Simulation summary

At the r²SCAN+SOC level, holes in Ca2BiGaO6 (P21/c) shows a Seebeck coefficient α for a doping density of 1e+18/cm³ at room temperature of 723 μV/K, a Seebeck coefficient α for a doping density of 1e+19/cm³ at room temperature of 525 μV/K, a Seebeck coefficient α for a doping density of 1e+20/cm³ at room temperature of 328 μV/K and a Seebeck coefficient α for a doping density of 1e+21/cm³ at room temperature of 143 μV/K. At the r²SCAN+SOC level, holes in Zr3Ni3Sb4 (I-43d) (remark: The undoped crystal's own electrons and holes change the coefficient by 10 μV/K or more up to 10¹⁹ per cm³ at 600 K and up to 10²⁰ at 900 K, and the second set's often at heavier doping and lower temperature too. Those values, of which some even have their sign reversed, hang on the gap, and on giving electrons and holes the same relaxation time. HSE06 gives these bands a gap of 0.55 eV) shows a Seebeck coefficient α for a doping density of 1e+18/cm³ at room temperature of 678 μV/K, a Seebeck coefficient α for a doping density of 1e+19/cm³ at room temperature of 480 μV/K, a Seebeck coefficient α for a doping density of 1e+20/cm³ at room temperature of 284 μV/K and a Seebeck coefficient α for a doping density of 1e+21/cm³ at room temperature of 110 μV/K. At the r²SCAN+SOC level, mobile holes (h⁺) in Cs₂SrV₄O₁₂ (P4/mmm) shows a Seebeck coefficient α for a doping density of 1e+18/cm³ at room temperature of 655 μV/K, a Seebeck coefficient α for a doping density of 1e+19/cm³ at room temperature of 457 μV/K, a Seebeck coefficient α for a doping density of 1e+20/cm³ at room temperature of 263 μV/K and a Seebeck coefficient α for a doping density of 1e+21/cm³ at room temperature of 88 μV/K. At the HSE06+SOC level, n-type conduction in BiCuW₂O₈ (P-1) shows a Seebeck coefficient α for a doping density of 1e+18/cm³ at room temperature of -570 μV/K, a Seebeck coefficient α for a doping density of 1e+19/cm³ at room temperature of -374 μV/K, a Seebeck coefficient α for a doping density of 1e+20/cm³ at room temperature of -195 μV/K and a Seebeck coefficient α for a doping density of 1e+21/cm³ at room temperature of -59 μV/K.